Simulation summary

compound & space group & functional & result \\
\hline
tetragonal AgZn2InS4 & I-42m & r2SCAN meta-GGA & electron mass (in the ab plane) 0.18 m_e; electron mass (along c) 0.19 m_e \\
monoclinic MgIn2F4 & C2/c & r2SCAN meta-GGA & electron mass (at 31° from [101]) 0.52 m_e; electron mass (along b) 0.88 m_e; electron mass (at 5° from [10−1]) 1.0 m_e \\